- ordered Ga1.75Al0.25O3 (space group P-1): r²SCAN max. principal κL (300 K, BTE, r2SCAN) 16.20 W/m-K
- Al2InN3 (space group Cmc2_1): r²SCAN max. principal κL (300 K, BTE, r2SCAN) 65.11 W/m-K
- OSrTeZn (space group P6_3mc): r²SCAN max. principal κL (300 K, BTE, r2SCAN) 5.89 W/m-K
- sphalerite (SZn): r²SCAN max. principal κL (300 K, BTE, r2SCAN) 36.06 W/m-K